Calculated properties

At the DFT-HSE06 level, BaMo2O4 (barium molybdenum oxide) [Cmcm] shows a mean density of states in a window of roughly ±0.4 eV centred on E_F of 0.181 states/eV per atom.